First-principles data

ordered In0.5Al0.5P (P-4m2), germanium on the phosphorus site; DFT-HSE06; shortest Ge–Al bond length, q = +1: 2.47 Å; off-center displacement of Ge (charge state +1): 0.25 Å; shortest Ge–Al bond length, q = 0: 2.45 Å; off-center displacement of Ge (charge state 0): 0.14 Å; shortest Ge–Al bond length, q = -1: 2.42 Å; off-center displacement of Ge (charge state -1): 0.04 Å